{"formula": "bare Ru(0001)", "case": "Cl atom (bonded to Si) of intact adsorbed SiCl2, coverage 0.99 per nm²", "xc": "PBEsol ΔSCF on r²SCAN+rVV10 geometries", "remark": "its lab check passed, but had no case like this; at best metastable, as a reacted form is lower", "Cl 2p3/2 XPS peak position on a Fermi-referenced binding-energy scale calibrated with one measured line [eV]": 198.72}
{"formula": "amorphous HfO2 with 6.7 OH groups/nm²", "case": "Cl atom (bonded to Mo) of intact adsorbed MoO2Cl2, surface coverage 0.84 nm⁻²", "xc": "r²SCAN ΔSCF on r²SCAN+rVV10 geometries", "remark": "its lab check passed, but had no case like this; one small patch, and a learned potential made the glass", "binding energy E_b of the chlorine 2p3/2 level with respect to the vacuum level of the surface without adsorbates (calibrated to one measured line) [eV]": 203.60}
{"formula": "dried amorphous SiO2, with strained, exposed Si and 1.4 free OH per nm²", "case": "Cl atom (bonded to Al, and to Si of the surface) of intact adsorbed AlMe2Cl, coverage 0.69 per nm²", "xc": "PBEsol ΔSCF on r²SCAN+rVV10 geometries", "remark": "its lab check passed, but had no case like this; one small patch, and a learned potential made the glass; the surface is metastable, as it has a lower form; at best metastable, as a reacted form is lower", "binding energy E_b of the chlorine 2p3/2 level with respect to the vacuum level of the surface without adsorbates (calibrated to one measured line) [eV]": 206.38}
{"formula": "NH2/NH-terminated β-Si3N4(0001) with 6.0 NH2 nm⁻² and 6.0 NH nm⁻²", "case": "Cl atom (in ClH2Si; bonded to Si) of the adsorbed product of the step N-H* + SiH2Cl2 → N-SiH2Cl* + HCl, surface coverage 0.67 nm⁻²", "xc": "r²SCAN ΔSCF on r²SCAN+rVV10 geometries", "remark": "its lab check passed, but had no case like this; the product may have lower forms", "binding energy E_b of the chlorine 2p3/2 level with respect to the vacuum level of the surface without adsorbates (calibrated to one measured line) [eV]": 204.05}
{"formula": "O(2×1)/Mo(110) with threefold-hollow adsorption at θ_O = 0.5", "case": "Cl atom (in Cl3Hf; bonded to Hf, and to 2 Mo of the surface) of reacted HfCl4 (split into Cl3Hf (on Mo and O) and Cl (on Mo)), surface coverage 0.89 nm⁻²", "xc": "PBEsol ΔSCF on r²SCAN+rVV10 geometries", "remark": "its lab check passed, but had no case like this; other products may be lower", "Cl 2p3/2 XPS peak position on a Fermi-referenced binding-energy scale calibrated with one measured line [eV]": 199.04}
{"formula": "clean, dimerized Si0.5Ge0.5(100) with p(2x2) dimer buckling", "case": "Cl atom (bonded to Si of the surface) of reacted SiMe3Cl (split into C3H9Si (on Ge) and Cl (on Si)), surface coverage 0.82 nm⁻²", "xc": "PBEsol ΔSCF on r²SCAN+rVV10 geometries", "remark": "its lab check passed, but had no case like this; one random arrangement of the alloy; other products may be lower", "binding energy E_b of the chlorine 2p3/2 level with respect to the vacuum level of the surface without adsorbates (calibrated to one measured line) [eV]": 203.84}
{"formula": "clean (110) surface of RuAl", "case": "Cl atom (in Cl3Hf; bonded to Hf; Cl-Hf 2.38 Å) of reacted HfCl4 (split into Cl3Hf (on Al and Ru) and Cl (on Al and Ru)), surface coverage 1.00 nm⁻²", "xc": "RPBE ΔSCF on r²SCAN+rVV10 geometries", "remark": "its lab check passed, but had no case like this; other products may be lower", "Cl 2p3/2 XPS peak position on a Fermi-referenced binding-energy scale calibrated with one measured line [eV]": 198.65}
{"formula": "clean a-InGaZnO4 slab", "case": "Cl atom (bonded to 2 Zn of the surface) of reacted MoO2Cl2 (split into ClMoO2 (on Ga and O) and Cl (on Zn)), surface coverage 0.86 nm⁻²", "xc": "r²SCAN ΔSCF on r²SCAN+rVV10 geometries", "remark": "its lab check passed, but had no case like this; one small patch, and a learned potential made the glass; other products may be lower", "binding energy E_b of the chlorine 2p3/2 level with respect to the vacuum level of the surface without adsorbates (calibrated to one measured line) [eV]": 204.65}